{"formula": "CsRbHgBr4", "sg": "P2_1/m", "xc": "r2SCAN+rVV10", "number of 5p electrons per cesium atom in filled states": 6.0, "centre of gravity of the occupied Cs 5p states with respect to the top of the valence band [eV]": -6.93, "number of 4p electrons per rubidium atom in filled states": 6.0, "centre of gravity of the occupied Rb 4p states with respect to the top of the valence band [eV]": -9.48, "number of 5d electrons per mercury atom in filled states": 10, "centre of gravity of the occupied Hg 5d states with respect to the top of the valence band [eV]": -5.69}
{"formula": "Pd9Bi2Te", "sg": "P4/mmm", "xc": "r2SCAN", "number of 4d electrons per palladium atom in filled states": 9.3, "DOS-weighted average of E − E_F over occupied Pd 4d states [eV]": -2.76, "number of 6s electrons per bismuth atom in filled states": 1.7, "DOS-weighted average of E − E_F over occupied Bi 6s states [eV]": -11.50, "number of 6p electrons per bismuth atom in filled states": 2.9, "DOS-weighted average of E − E_F over occupied Bi 6p states [eV]": -4.71}